DFT results

r²SCAN+U gives a Vac_Mo^0 center in cubic MgMo2O4 (Fd-3m) (Mo-rich growth conditions) a defect formation energy of 2.7 eV.
r²SCAN+rVV10 predicts that CaHg10TcTe4S8 (P1) has a shear modulus of 11 GPa and a Young's modulus of 31 GPa.